Computed values

At the PBEsol level, Ir$_3$Ho in Pm$\bar{3}$m shows an average volume per atom of 15.9 Å3/atom.

According to r2SCAN, K2O in Fd-3m has a K$_0$ of 11 GPa.

At the r²SCAN+U level, Sr5Mn2O9 in C2/m shows a largest atomic magnetic moment of 2.56 μ_B, a saturation magnetisation μ_0M_s of 0.00 T and an energy advantage of parallel spin alignment over the best alternative arrangement of -37.3 meV per magnetic atom.

At the r2SCAN level, Cu$_3$Ru$_3$Ti$_4$ in P2$_1$/m shows a heat of formation of -0.52 eV/atom.